DFT results

We ran DFT (PBEsol) on the (110) surface of tetragonal FeCo$_5$ in P4/mmm (3.5 Å thin film) and found that its near-Fermi-level density of states (DOS, window half-width ≈ 0.2 eV) is 1.288 states/eV per atom, its DOS spin polarization near E$_F$ is -72.40 % and its largest atomic spin magnetic moment is 2.891 Bohr magnetons.

We ran PBE0-1/3 on As incorporated on the Se sublattice in rhombohedral ordered MgSe$_{0.25}$Te$_{0.75}$ in R3m (on 1 of 4 sublattice sites) (remark: doubtful) and found that its computed largest energy gap near the Fermi level is 2.042 eV.

When Sc8MnFeAl6 in I4/mmm is calculated with DFT (PBEsol), the net spin moment is 0.04 μB/atom.

We ran DFT (r2SCAN) on tetragonal HfWAg in P4/nmm and found that its length of lattice vector a is 3.304 Å, its length of lattice vector c is 9.824 Å, its ρ$_{calc}$ is 14.56 g cm⁻³, its mean NN distance is 2.820 Å and its average distance from Hf to its 14 nearest neighbors is 3.053 Å.

When the (11-20) surface of LaPtPdIn in R3m (9.2 Å film) is calculated with HSE12s+SOC (remark: doubtful: it includes the strain energy of another functional's geometry), the surface formation energy is 1.13 J/m2.

When the (100) surface of AlBN2 in P-4m2 (9.8 Å film) is calculated with TASK, the computed min. direct gap is 3.728 eV.

We ran r2SCAN-L on Ti2NbAl3 in Cmmm and found that its near-Fermi-level density of states (DOS, window half-width ≈ 0.4 eV) is 0.678 states/eV per atom.

We ran hybrid DFT (HSE06) on the (100) surface of Fe2Pd3Ni in C2/m (11.8 Å film) and found that its net spin moment is 1.45 μB/atom.

When a (010)-oriented film of Ca$_2$VO$_4$ (roughly 14 angstroms thick, using the ordered phase's crystallographic axes, outermost calcium atoms replaced by lead) is calculated with DFT (PBEsol), the mean NN distance is 2.027 Å, the geometric thickness (center to center of the outermost atoms) is 12.66 Å and the nearest-neighbor distance between a substituted site and the rest of the film is 2.320 Å.

When Ni incorporated on the Co sublattice in trigonal Hf$_3$Co$_2$Zn$_3$ in P31m (on 1 of 6 sublattice sites) is calculated with DFT (LDA) (remark: doubtful: it includes the strain energy of another functional's geometry), the energy of substitution is -0.05 eV.

When the (0001) surface of Mn3Ni in P63/mmc (5.9 Å film) is calculated with DFT (r2SCAN), the net spin moment is 3.00 μB/atom.

We ran DFT (PBEsol) on Al substituting for Hg in Cd3HgS3Se in Cm (1 in 4) and found that its computed largest energy gap near the Fermi level is 0.402 eV and its computed HOMO-LUMO energy gap ΔE$_{HL}$ is 0.000 eV.

When a neutral Cl-site vacancy (site 2 of 3) in monoclinic molybdenum oxytrichloride in P2$_1$/c (calculated in a cell of 40 atoms) is calculated with HLE17 (remark: doubtful), the total spin magnetic moment of the cell is 6.985 Bohr magnetons and the largest atomic spin magnetic moment is 1.393 Bohr magnetons.

We ran r2SCAN+rVV10 on Zr incorporated on the In sublattice (site 2 of 2) in rhombohedral In$_3$Te$_4$ in R-3m (on 1 of 12 sublattice sites) and found that its near-Fermi-level density of states (DOS, window half-width ≈ 0.4 eV) is 0.267 states/eV per atom.

We ran hybrid DFT (HSE06) on LiLaGe2 in Pnma and found that its near-Fermi-level density of states (DOS, window half-width ≈ 0.4 eV) is 0.201 states/eV per atom.

When tetragonal ordered Hf$_{0.5}$Zr$_{0.5}$SiO$_4$ in I-4 is calculated with DFT (PBEsol), the average volume per atom is 9.7 A^3/atom.